{"compound": "LiCoO2", "space_group": "R3m", "method": "r2SCAN+U", "computed E_g [eV]": 2.80}
{"compound": "BaSeS", "space_group": "No. 5", "method": "r2SCAN+rVV10", "cell volume per atom [A^3/atom]": 31.2}
{"compound": "rhombohedral Cr2S3", "space_group": "R-3", "method": "r2SCAN, averaged at 300 K", "avg. m_h* [mₑ]": 1.17}
{"compound": "PdPtCuGa", "space_group": "P4/nmm", "method": "DFT-PBEsol", "net magnetization [μB/atom]": 0.00}
{"compound": "Nb9O21(PO4)", "space_group": "I-4", "method": "r2SCAN, of the electrons alone, at long wavelengths", "RI": 2.233, "birefringence magnitude": 0.029}
{"compound": "Li2CdSe2", "space_group": "No. 156", "method": "r2SCAN+rVV10", "mass per unit volume [g/cm³]": 4.50, "formation energy ΔE_cp relative to the most competing phases [meV per atom]": 39, "cohesive energy (E_coh) [eV per atom]": 3.10}
{"compound": "Nb5W", "space_group": "Cmmm", "method": "DFT-r2SCAN", "heat of formation [eV per atom]": -0.01}
{"compound": "BeAlB", "space_group": "No. 216", "system": "wavelength: 250, thickness: 10", "method": "DFT-PBEsol", "reflectance at 250 nm [%]": 68, "plasmonic figure of merit −ε′/ε″ at 250 nm": 0.48, "L*": 68, "a* (+ red, − green)": -2, "CIELAB b*": -4, "C* (CIE L*C*h)": 4}
{"compound": "NaMgAs", "space_group": "P4/nmm", "method": "r2SCAN+rVV10 with independent particles and r2SCAN+rVV10's gap, where absorption reaches 1 per μm", "threshold energy hν for an absorption coefficient of 1 per micron [eV]": 1.75}
{"compound": "InSI", "space_group": "No. 59", "method": "DFT-r2SCAN", "ε_∞ (r2SCAN)": 5.70}
{"compound": "YHTe", "space_group": "P-6m2", "system": "temperature: 600, doping: 20", "method": "a relaxation time of 10 fs in r2SCAN with spin-orbit coupling", "peak thermoelectric power factor (PF) for electrons at 600 K with a constant relaxation time of 10 fs [μW/(cm K²)]": 83.8, "maximum p-type power factor at 600 K (τ = 10 fs) [μW/(cm K²)]": 8.8}
{"compound": "Ba3Ge4Te", "space_group": "I4/mcm", "method": "DFT-r2SCAN", "net magnetization [μB/atom]": 0.00}
{"compound": "HfTaNb4", "space_group": "P-3m1", "method": "DFT-r2SCAN", "cell volume per atom [A^3/atom]": 18.6}
{"compound": "Cd2WS4Br2", "space_group": "No. 8", "method": "r2SCAN+rVV10", "heat of formation [eV per atom]": -0.64}
{"compound": "In2AsSeBr", "space_group": "No. 36", "method": "DFT-r2SCAN", "effective mass of electrons [mₑ]": 0.22}
{"compound": "NaSCN", "space_group": "R3m", "method": "DFT-r2SCAN", "net magnetization [μB/atom]": 0.00}
{"compound": "CaSnSiO5", "space_group": "C2/c", "method": "DFT-HSE06", "computed E_g [eV]": 5.35}
{"compound": "TeCl", "space_group": "No. 8", "method": "r2SCAN+D4", "heat of formation [eV per atom]": -0.42}
{"compound": "Zn2SnSe4", "space_group": "I-4", "method": "DFT-HSE06", "computed direct band gap [eV]": 1.77}
{"compound": "Rb(AsF3)(BF4)", "space_group": "No. 198", "system": "gap: HSE06, wavelength: 193, thickness: 500", "method": "an independent-particle absorption spectrum (r2SCAN, shifted to HSE06's gap)", "computed absorption onset relative to the band gap [eV]": 0.02, "refractive index n (λ = 193 nm)": 1.54, "refractive-index anisotropy at 193 nm": 0.000}
{"compound": "Pd4PtAlI2", "space_group": "No. 139", "method": "DFT-PBEsol", "λ × mean-squared phonon energy [meV²]": 26, "ω_log [meV]": 8.9}
{"compound": "KNaTe", "space_group": "Pnma", "method": "DFT-HSE06", "computed direct band gap [eV]": 2.89}
{"compound": "KBi", "space_group": "No. 51", "method": "vdW-DF-cx", "cell volume per atom [A^3/atom]": 34.0}
{"compound": "K2Li4Te5", "space_group": "Immm", "method": "DFT-r2SCAN", "heat of formation [eV per atom]": -0.93}